{"compound": "SrBi2O4", "space_group": "C2/m", "method": "r2SCAN+rVV10", "vibrational free energy (50 K) [meV/atom]": 48, "vibrational free energy (100 K) [meV/atom]": 45, "vibrational free energy (200 K) [meV/atom]": 29, "vibrational free energy (298 K) [meV/atom]": 3, "vibrational free energy (600 K) [meV/atom]": -113, "vibrational free energy (1000 K) [meV/atom]": -324}
{"compound": "orthorhombic Al4CO4 (aluminium tetraoxycarbide)", "space_group": "Cmc2_1", "system": "holes in the valence band", "method": "HSE06 + spin-orbit coupling", "remark": "The holes are so heavy that they may hop rather than move in bands, which the calculation assumes", "Seebeck coefficient at 600 K (doping 1e+18 per cm³) [μV/K]": 852, "Seebeck coefficient at 600 K (doping 1e+19 per cm³) [μV/K]": 654, "Seebeck coefficient at 600 K (doping 1e+20 per cm³) [μV/K]": 455, "Seebeck coefficient at 600 K (doping 1e+21 per cm³) [μV/K]": 255}
{"compound": "UO2(OH)2", "space_group": "Cmce", "system": "electrons", "method": "r2SCAN + spin-orbit coupling", "remark": "The electrons are so heavy that they may hop rather than move in bands, which the calculation assumes", "Seebeck coefficient at 600 K (doping 1e+18 per cm³) [μV/K]": -797, "Seebeck coefficient at 600 K (doping 1e+19 per cm³) [μV/K]": -598, "Seebeck coefficient at 600 K (doping 1e+20 per cm³) [μV/K]": -400, "Seebeck coefficient at 600 K (doping 1e+21 per cm³) [μV/K]": -202}
{"compound": "tetragonal CdZnSn2As4", "space_group": "I-4", "system": "holes in the valence band", "method": "r2SCAN + spin-orbit coupling", "remark": "The undoped crystal's own electrons and holes change the coefficient by 10 μV/K or more up to 10¹⁸ per cm³ at 300 K, up to 10¹⁹ at 600 K and up to 10²⁰ at 900 K, and the second set's often at heavier doping and lower temperature too. Those values, of which some even have their sign reversed, hang on the gap, and on giving electrons and holes the same relaxation time. r2SCAN usually makes a gap too narrow. HSE06 gives these bands a gap of 0.45 eV", "highest power factor over relaxation time (300 K) [×10¹⁰ W/(m K² s)]": 8.7, "highest power factor over relaxation time (600 K) [×10¹⁰ W/(m K² s)]": 30, "highest power factor over relaxation time (900 K) [×10¹⁰ W/(m K² s)]": 57}
{"compound": "SrBi2Nb2O9", "space_group": "Cmc21", "experimental value": "band gap = 3.43 eV (orthorhombic)", "method": "r²SCAN", "calculated band gap [eV]": 2.82}
{"compound": "gray elemental selenium", "experimental value": "static permittivity = 8.5 (trigonal)", "method": "r2SCAN and r2SCAN+rVV10", "static permittivity": 11.8}
{"compound": "Bi2CoRuO8", "space_group": "Cmmm", "system": "at 300 K", "method": "r2SCAN+U", "lattice thermal conductivity [W/(m K)]": 12, "isotopically pure lattice thermal conductivity [W/(m K)]": 12, "lattice thermal conductivity in 100 nm grains [W/(m K)]": 7.6, "lattice thermal diffusivity [mm²/s]": 4.5, "isochoric heat capacity [MJ/(m³ K)]": 2.69, "heat capacity weighted anharmonic linewidth percent of frequency": 1.7}
{"compound": "BaZnP2O7", "space_group": "P-1", "system": "holes", "method": "r2SCAN + spin-orbit coupling", "remark": "The holes are so heavy that they may hop rather than move in bands, which the calculation assumes", "Seebeck coefficient at 300 K (doping 1e+18 per cm³) [μV/K]": 719, "Seebeck coefficient at 300 K (doping 1e+19 per cm³) [μV/K]": 520, "Seebeck coefficient at 300 K (doping 1e+20 per cm³) [μV/K]": 322, "Seebeck coefficient at 300 K (doping 1e+21 per cm³) [μV/K]": 125}
{"compound": "orthorhombic YF3", "space_group": "Pnma", "method": "r²SCAN", "rms displacement along one axis at 0 K (Y) [Å]": 0.035, "rms displacement along one axis at 0 K (F) [Å]": 0.059}
{"compound": "orthorhombic CaAl2Se4", "space_group": "Cccm", "method": "r2SCAN+rVV10", "rms displacement along one axis at 298 K (Ca) [Å]": 0.130, "rms displacement along one axis at 298 K (Al) [Å]": 0.102, "rms displacement along one axis at 298 K (Se) [Å]": 0.104}
{"compound": "Bi2Ge3S6", "space_group": "C2/m", "method": "HSE06 + spin-orbit coupling", "undoped conductivity over relaxation time (best conducting, 300 K) [×10¹⁸ per Ω m s]": 0.00064, "undoped conductivity over relaxation time (best conducting, 600 K) [×10¹⁸ per Ω m s]": 0.086, "undoped conductivity over relaxation time (best conducting, 900 K) [×10¹⁸ per Ω m s]": 0.57, "undoped conductivity over relaxation time (second, 300 K) [×10¹⁸ per Ω m s]": 0.00056, "undoped conductivity over relaxation time (second, 600 K) [×10¹⁸ per Ω m s]": 0.059, "undoped conductivity over relaxation time (second, 900 K) [×10¹⁸ per Ω m s]": 0.35}
{"compound": "tetragonal Al2TeSe4", "space_group": "I4/m", "system": "at 600 K", "method": "r2SCAN+rVV10", "lattice thermal conductivity (a) [W/(m K)]": 2.0, "lattice thermal conductivity (b) [W/(m K)]": 2.0, "lattice thermal conductivity (c) [W/(m K)]": 3.1}